Simulation summary

formula, symmetry, system, measured, theory, remark, result
Ba3Sc2Si3Te12, #230, -, -, r2SCAN+rVV10, -, shear modulus G 17 GPa; modulus of elasticity 45 GPa
AuBe2, #139, (211)-oriented surface, -, GGA-PBEsol, -, work function Φ 4.89 eV
WB2S4, #160, temperature: 300, -, Boltzmann equation in r2SCAN+rVV10, -, "BTE-calculated mean phonon thermal conductivity κ_ph at 300 K using the r²SCAN functional 127.79 W/(m·K); average frequency-normalised phonon broadening at 300 K from r2SCAN including dispersion interactions 0.2 %; proportion of κ_L due to wave-like phonon tunnelling at 300 K (Boltzmann equation, r2SCAN) 0.00 %"
SrFeP2O7, #14, -, -, r2SCAN+U, -, lowest optical phonon frequency 57 1/cm
ordered Ge0.25Si0.75, #33, (100)-oriented surface, -, r²SCAN, -, work function Φ 4.82 eV
Ti4SiN3, #194, -, -, r2SCAN with the coupling to phonons, -, linear specific heat coefficient at the r2SCAN level 12.99 mJ/(mol K²)
CdP, #61, -, -, r2SCAN+rVV10, -, ρ 5.61 g/cm^3; formation energy ΔE_cp relative to the most competing phases 13 meV/atom; E_coh per atom 2.57 eV/atom
SrFe2O4, #36, -, -, r²SCAN, -, shear modulus G 34 GPa; modulus of elasticity 89 GPa
cubic AlN, #216, "temperature: 300, grain: 20", "AlN (phase not stated): thermal conductivity 185 W/(m K) (ceramic, sintered with 5% YF3, yttrium aluminate second phase)", r²SCAN, -, "highest principal lattice thermal conductivity (LTC) at 300 K from an r2SCAN phonon BTE calculation 312.82 W/(m·K); isotope-pure κ_ph at T = 300 K, averaged over directions (BTE, r2SCAN) 313.17 W/(m·K); 4-phonon to total scattering rate ratio for heat-carrying modes (phonon BTE, r2SCAN, 300 K) 2.0 %; r2SCAN BTE mean free path Λ_50 at 50% thermal conductivity accumulation at 300 K 170.0 nm; a-axis lattice thermal conductivity at 300 K (r2SCAN, phonon BTE) 312.82 W/(m·K); lattice thermal cond. κ_latt ∥ b (T = 300 K, r2SCAN, Boltzmann eq.) 312.82 W/(m·K)"
Lu3CuO6, P-1, -, -, r2SCAN+U, -, magnetization M 0.00 μ_B/atom
Cs2RbCuSiTe4, #8, -, -, r²SCAN, -, V/N 41.8 Å3/atom
Mg6Zr2Zn, #139, -, -, r2SCAN+rVV10, -, formation energy -0.04 eV/atom
CaCuPt2O6, #65, temperature: 300, -, r2SCAN+U, without scattering by spins, "largest principal value of the r2SCAN+U BTE lattice thermal conductivity tensor at 300 K 59.90 W/(m·K); average κ_L at 300 K without isotope scattering (r2SCAN+U, phonon BTE) 40.57 W/(m·K); BTE-calculated LTC along the a axis at 300 K using r2SCAN+U 33.23 W/(m·K); lattice thermal conductivity along the b axis at 300 K (BTE, r2SCAN+U) 26.47 W/(m·K); c-axis lattice thermal conductivity at 300 K from the Boltzmann transport equation with r2SCAN+U 59.90 W/(m·K)"
half-Heusler LuPdSb, -, -, -, r²SCAN, -, magnetization M 0.00 μ_B/atom
TcN, #216, -, -, r2SCAN+rVV10, -, ρ 7.92 g/cm^3; formation energy ΔE_cp relative to the most competing phases 172 meV/atom; E_coh per atom 5.76 eV/atom; density of states at the Fermi level 0.43 per eV per atom
Cu3AlGeS5, #1, -, -, r²SCAN, -, V/N 18.3 Å3/atom